First-principles data

According to r2SCAN, CsMg2Cd2As3 (P4mm) has a formation energy of -0.60 eV/atom.

At the PBEsol level, Hf5FeZn4 (P4/mmm) shows a formation energy of -0.24 eV/atom.

According to PET-OMat-S (machine-learned potential), MnIr5 (Cmmm) has a formation energy of -0.11 eV/atom.

According to r2SCAN, TaSn2S2Se4 (Cm) (remark: doubtful: it includes the strain energy of another functional's geometry) has a formation energy of -0.62 eV/atom.

At the vdW-DF-C09 level, Ir3CuAl4 (I4/mmm) (I4/mmm order with 42% unlike pairs) (remark: doubtful: it includes the strain energy of another functional's geometry) shows a formation energy of -0.78 eV/atom.

According to SevenNet-l3i5 (machine-learned potential), Ni7Ge2Si2 (P3m1) has a formation energy of -0.37 eV/atom.

At the rVV10 level, Cu2S3 (R-3m) (remark: doubtful: the reference from which the result counts may be unsound) shows a formation energy of -0.08 eV/atom.

At the PET-OMat-S (machine-learned potential) level, BaSrZn6In (P-3m1) (P-3m1 order with 100% unlike pairs) shows a formation energy of -0.21 eV/atom.